Si(OH)$_3$–OSi(OH)$_3$ + H$_3$O⁺(aq) (Si–O acid hydrolysis, SiO$_2$ cluster model), 2 additional explicit water molecules, 1 M etchant, associative mechanism | B3LYP-D4/C-PCM (remark: this method missed its lab check; probably too high, as the hydronium must stay beside the bond) | free-energy increase ΔG at 25 °C between the two states identified by ωB97M-V as setting the barrier 89.7 kJ mol⁻¹
Si–O bond cleavage in SiF$_3$-OSiH$_3$ (SiO$_2$ cluster model) by OH⁻ and N(CH$_3$)$_4$⁺ in aqueous solution, reactants plus 3 explicit H2O, preformed etchant complex conc. 1 M, associative mechanism | B3LYP-D4/C-PCM (remark: this method missed its lab check) | free-energy increase ΔG at 25 °C between the two states identified by ωB97M-V as setting the barrier 69.5 kJ mol⁻¹
breaking of the Si–Ge bond in the SiGe model compound SiH$_2$(GeH$_3$)-GeH$_3$ by HF combined with HCl under aqueous conditions, 1 M pre-complexed etchant, +3 explicit H2O, direct reaction, no adduct formed | B3LYP-D4/C-PCM (remark: this method missed its lab check; ωB97M-V's barriers for Ge and SiGe are far above those from measured etch rates) | free-energy increase ΔG at 25 °C between the two states identified by ωB97M-V as setting the barrier 135.3 kJ mol⁻¹
the aqueous cleavage of the Si-O bond of Si(OH)3-OHf(OH)3 (a cluster model of a silicate of Hf) by F⁻, 3 further explicit waters, etchant at 1 mol/L, associative path | B3LYP-D4/C-PCM (remark: this method missed its lab check; the metal has fewer neighbors than in many solids, so may react far more easily than its film; the metal may hold too few waters; forms with a further bridge, which can be much lower, were left out) | free-energy increase ΔG at 25 °C between the two states identified by ωB97M-V as setting the barrier 81.7 kJ mol⁻¹
the aqueous oxidation of the Ge-H bond of Ge(SiH3)(OH)2-H (a cluster model of SiGe) by HO2⁻, 3 further explicit waters, etchant at 1 mol/L, one-step oxidation | B3LYP-D4/C-PCM (remark: this method missed its lab check; ωB97M-V's barriers for Ge and SiGe are far above those from measured etch rates) | free-energy increase ΔG at 25 °C between the two states identified by ωB97M-V as setting the barrier 90.2 kJ mol⁻¹
aqueous oxidation of the Si-Ge bond of SiH-Ge at a corner of a ten-atom cage cut from silicon and capped with H, as on a (111) face, with Si elsewhere (a cluster model of SiGe) by H2O2, extra explicit H2O: 3, etchant: 1 mol/L, reaction type: multistep oxidation | B3LYP-D4/C-PCM (remark: this method missed its lab check; ωB97M-V's barriers for Ge and SiGe are far above those from measured etch rates) | free-energy increase ΔG at 25 °C between the two states identified by ωB97M-V as setting the barrier 133.9 kJ mol⁻¹
oxidative attack of H$_2$O$_2$ in water on the Si–Si bond of SiH$_2$-Si at a (100)-type edge of the hydrogen-terminated Si10 cage model of silicon, extra explicit H2O: 3, etchant: 1 mol/L, reaction type: multistep oxidation | B3LYP-D4/C-PCM (remark: this method missed its lab check; a lower path may exist) | free-energy increase ΔG at 25 °C between the two states identified by ωB97M-V as setting the barrier 141.8 kJ mol⁻¹
H$_3$PO$_4$-induced Si–O scission in the Si(SiH$_3$)$_3$-OH cluster model of silicon under aqueous conditions, 1 M etchant, +3 explicit H2O, direct reaction, no adduct formed | B3LYP-D4/C-PCM (remark: this method missed its lab check) | free-energy increase ΔG at 25 °C between the two states identified by ωB97M-V as setting the barrier 64.3 kJ mol⁻¹